Simulation summary

formula & space group & method & result \\
\hline
Ti$_{2}$VW$_{3}$ & P4/mmm & HSE06 & density of states within about 0.2 eV of the Fermi level 1.098 states/eV per atom \\
VMnAl$_{2}$ & P4/mmm & HISS & density of states within about 0.2 eV of the Fermi level 0.319 states/eV per atom; spin polarisation near the Fermi level -75.27 %; largest spin moment on one atom 3.465 μB \\